compound, space group, system, method, remark, result
amorphous InGaZnO_x (In/Ga/Zn molar ratio 3/2/1), -, "Zn atom (bonded to 4 O at 1.91 to 2.02 Å), defect-free, melt-quenched sample 4", r²SCAN, such values missed their lab check; a learned potential made the glass, quadrupole coupling C_Q of ⁶⁷Zn -15.3 MHz; field-gradient asymmetry η 0.74
"wurtzite Al0.67Sc0.33N alloyed with Zn and Hf at 8.33% and 8.33% of the cation sites, respectively", -, "zero stress, single Al24Sc16Hf4Zn4N48 SQS, homogeneous polarization switching via the nonpolar h-BN-like phase", r²SCAN, the same calculation in r2SCAN+rVV10 missed its lab check; real films switch at far lower fields, intrinsic coercive field from the path's steepest slope (forward) 8.2 MV/cm; intrinsic coercive field from the path's steepest slope (backward) 7.3 MV/cm
Mo, Im-3m, "C_i–P_Mo defect pair, supercell, N_sites = 108", PBEsol on rescaled r²SCAN geometries, "not checked against measurements; the interaction reaches far, so further shells and periodic images may matter; only an order of magnitude, with no vibrational entropy", "log10 of the equilibrium pairing constant (the pairs' concentration over the product of the lone atoms', all per host atom, in dilute solution at 100 °C) 12.3; log10 of the equilibrium pairing constant (the pairs' concentration over the product of the lone atoms', all per host atom, in dilute solution at 400 °C) 6.9"
[MoOF(OH)3(H2O)]⁻ in aqueous solution, -, "distorted Oh, 2S+1 = 2", B3LYP-D4/C-PCM with no outer waters, -, bond length from Mo to F 1.983 Å; bond length from Mo to oxo 1.698 Å; shortest bond length from Mo to hydroxide 1.971 Å; longest bond length from Mo to hydroxide 1.985 Å; bond length from Mo to water 2.629 Å
dangling bond of Si3≡Si• type near the Si(001)/Al2O3 interface, -, "0.9 Å into the Si from interface 1, the upper (001) face of Si against Al2O3, total charge 0, reaction: Si• + HF → Si-F + H", RPBE, one path at one site in one model; not checked against measurements, reaction energy from separated reactants to separated products 1.13 eV
interstitial O at the coincidence interface of Al-terminated θ-CuAl2(001) with N-terminated WC-type TaN(0001), -, "one solute atom per 1.08 nm², matched at 3:15 surface cells, rotated by 15°, TaN strained by 0.1% and -3.7%", RPBE, "not checked against measurements; an idealized interface, with no sites tried inside the TaN", segregation energy from an interstitial site in bulk CuAl2 (negative if bound) (most stable site) -0.77 eV
α-quartz SiO2, -, "Na_{i}–C_{Si} pair, charge 0, spin 1/2, about C1 symmetry, nucleus: C with 3 O at 1.32 to 1.38 Å, part of the defect and with the most spin", HSE06, -, isotropic ¹³C hyperfine coupling a 468 MHz; axial ¹³C hyperfine coupling b (A∥ = a + 2b) 71.9 MHz; net spin on the atom (in its Voronoi cell) 0.674 electrons; net s spin on the atom (in its PAW sphere) 0.072 electrons; net p spin on the atom (in its PAW sphere) 0.353 electrons
beta-SiC, -, "Fe_{C}, defect charge +3, 2S = 3, off-center Fe (vacancy-interstitial-like geometry), n_def = 1×10²⁰ cm⁻³, phonon-carrier scattering not included", HSE06 (partly with r²SCAN force constants) + T-matrix and Boltzmann transport, "the same calculation in r2SCAN missed its lab check on dopants that give free carriers; the defect's scattering is probably a little low; leaves out scattering by the defect's spin or reorientation; from a small supercell, whose images affect the defect strongly", mean phonon-defect scattering rate from the force-constant change alone (2 THz) 0.50 ns⁻¹; mean phonon-defect scattering rate from the force-constant change alone (3 THz) 3.7 ns⁻¹; mean phonon-defect scattering rate from the force-constant change alone (4 THz) 26 ns⁻¹; mean phonon-defect scattering rate from the force-constant change alone (6 THz) 150 ns⁻¹; mean phonon-defect scattering rate from the force-constant change alone (8 THz) 190 ns⁻¹; mean phonon-defect scattering rate from the force-constant change alone (12 THz) 150 ns⁻¹